| crystal | space group | system | functional | result |
|---|---|---|---|---|
| BrOSc | - | neutral scandium antisite on the bromine site in a sheet, 24-atom cell, from the pure elements | PBEsol | E_f 5.97 eV |
| La2Ru5Si4 | Fmmm | - | HSE12s | density of states within about 0.4 eV of the Fermi energy 0.190 states/eV per atom |